Simulation summary

Crystal  Space group  System  Functional  Remark  Result  observed
layered hexagonal (held flat) AlN with Mg on 12.5% of the cation sites and Zr on 12.5% of the cation sites, with the dopants confined to every second basal plane  -  Al36Mg6Zr6N48 cell at its equilibrium lattice parameters  LDA  not checked against measurements  lattice constant a 3.371 Å; lattice constant c 4.232 Å  -
zinc blende Al0.75Sc0.25N co-doped with 8.33% Mg and 8.33% Zr on the cation sites  -  cell and ions relaxed to zero stress, single Al28Sc12Zr4Mg4N48 SQS cell  LDA  not checked against measurements  lattice constant a 4.533 Å  -
Al0.67Sc0.33N:Hf,C (layered hexagonal, planarity enforced, Hf = 8.33% of cations, C = 8.33% of anions)  -  cell and ions relaxed to zero stress, single Al28Sc16Hf4C4N44 SQS cell  PBEsol  not checked against measurements  lattice constant a 3.473 Å; lattice constant c 4.363 Å  -
Al3 Ni2  P-3m1  Ni2Al3-type structure  PBEsol  -  lattice constant a 4.004 Å; lattice constant c 4.864 Å  a = 4.04 Å (δ, hP5)
Cd-substituted wurtzite ZnO (8.33% cation-site substitution)  -  (0001) layer biaxially strained by +1%, one Zn44Cd4O48 quasirandom cell, no configurational averaging  LDA  not checked against measurements  lattice constant a 3.250 Å; lattice constant c 5.133 Å  -
zinc blende AlN co-doped with 12.5% Sr and 12.5% Ge on the cation sites  -  cell and ions relaxed to zero stress, single Al36Sr6Ge6N48 SQS cell  PBEsol  not checked against measurements  lattice constant a 4.520 Å  -
SiC  P63mc  6H polytype  r2SCAN  -  lattice constant a 3.077 Å; lattice constant c 15.102 Å  -
zinc blende GaN with Li on 2.08% of the cation sites and Ti on 4.17% of the cation sites  -  stress-free, one quasi-random Ga45Ti2LiN48 cell  r2SCAN  not checked against measurements  lattice constant a 4.505 Å  -
Ce-doped rocksalt ZnO with Ce on 4.17% of cation sites and charge-compensating cation vacancies on 4.17%  -  cell and ions relaxed to zero stress, single Zn44Ce2O48 SQS cell  PBEsol  not checked against measurements  lattice constant a 4.292 Å  -
polar o-Hf0.5Zr0.5O2 co-doped on the cation sublattice with Si (3.12%) and Ce (3.12%)  -  cell and ions relaxed to zero stress, single Hf15Zr15SiCeO64 SQS cell  r2SCAN  not checked against measurements  lattice constant a 5.267 Å; lattice constant b 5.048 Å; lattice constant c 5.090 Å  -
(111)-stacked superlattice of perovskite-structured CaTiO3 and CaZrO3  -  1/1 cation-layer stacking, stress-free, P21/c symmetry, apc ≤ bpc ≤ cpc  LDA  not checked against measurements  lattice constant a 3.853 Å; lattice constant b 3.869 Å; lattice constant c 3.869 Å; volume per formula unit 57.64 Å³; mean bond angle at the anions that join octahedra 148.1 degrees; largest deviation of a cell angle from 90° 1.8 degrees  -
polar orthorhombic (Pca21) HfO2 with Se on 3.12% of the anion sites  -  stress-free, Hf32O62Se2 cell  PBEsol  not checked against measurements  lattice constant a 5.266 Å; lattice constant b 5.065 Å; lattice constant c 5.065 Å  -
(Nd, Al) co-substituted perovskite BaTiO3 (3 Nd on Ba sites and 3 Al on Ti sites per 8 formula units)  -  one special quasirandom structure, stress-free, space group P1, pseudo-cubic axes ordered a ≤ b ≤ c  PBEsol  not checked against measurements  lattice constant a 3.886 Å; lattice constant b 3.895 Å; lattice constant c 3.905 Å; volume per formula unit 59.11 Å³; mean bond angle at the anions that join octahedra 172.2 degrees; largest deviation of a cell angle from 90° 0.1 degrees  -
AlN:Mg,Ta (25 and 12.5 cat%, respectively), layered hexagonal structure with the layers fixed flat  -  -3% biaxial strain relative to the wurtzite phase's (0001) plane, one Al30Mg12Ta6N48 SQS cell  r2SCAN+rVV10  not checked against measurements  lattice constant a 3.121 Å; lattice constant c 4.657 Å  -
zinc blende AlN with Zn on 25% of the cation sites and Sn on 25% of the cation sites  -  stress-free, one quasi-random Al24Zn12Sn12N48 cell  r2SCAN+rVV10  not checked against measurements  lattice constant a 4.556 Å  -
Hf-doped layered hexagonal AlN with charge-compensating cation vacancies (Hf on 6.25%, vacancies on 2.08% of cation sites), layers held flat  -  -2% biaxial strain relative to the wurtzite phase's (0001) plane, one Al44Hf3N48 SQS cell  PBEsol  not checked against measurements  lattice constant a 3.084 Å; lattice constant c 4.608 Å  -